Computed values

Calculations on In2AlSb3 (I4/mmm) (+1.5% uniaxial strain along [110]) with r²SCAN yield a mean transverse strain of -0.328 %. Calculations on InGa5B2P8 (R3m) (uniaxially strained by -0.8% along [0001]) with r²SCAN yield a mean transverse strain of 0.169 %. With GGA-PBEsol, we obtain for Pt5Ni2 (I4/mmm) (+1% uniaxial strain along [110]) a mean transverse strain of -0.398 %. Calculations on PtNi2In4 (R-3m) (uniaxially strained by -1.5% along [0001]) with r²SCAN yield a mean transverse strain of 0.627 %.